According to r2SCAN ΔSCF on r2SCAN+rVV10 geometries, a C atom (bonded to H, 2 C and Co; one of 5 alike) of intact adsorbed CoCp(CO)2 on HfO₂(1̄11) (monoclinic, fluorinated, F coverage 18.3 nm⁻²) (coverage 0.76 per nm²) (remark: its lab check passed, but had no case like this; the surface is metastable, as it has a lower form; a bond of the surface opens) has a C 1s binding energy (referenced to the vacuum level of the adsorbate-free surface, calibrated to one measured line) of 290.93 eV.
At the r2SCAN ΔSCF on r2SCAN+rVV10 geometries level, a C atom (in a molecule with no bond to the surface; bonded to O and 3 C) of intact adsorbed tBuOH on (101) surface of α-cristobalite SiO₂ with a single-silanol density of 4.9 nm⁻² (coverage 0.61 per nm²) (remark: its lab check passed, but had no case like this) shows a C 1s binding energy (referenced to the vacuum level of the adsorbate-free surface, calibrated to one measured line) of 292.47 eV.